Calculated properties

Compound	Space group	Case	Method	e²Qq/h of ¹¹⁵In [MHz]	Voronoi atomic spin population ρ [electrons]
bixbyite indium sesquioxide	Ia-3	(Ga_{In}–Ga_{In}) defect complex, charge +1, spin 1/2, on the In site with 6 O at a mean 2.18 Å and the In site with 6 O at a mean 2.19 Å, about C1 symmetry, nucleus: In with 6 O at 2.09 to 2.32 Å, 4.85 Å from the atom with the most spin	r2SCAN on HSE06 geometries	-188	0.000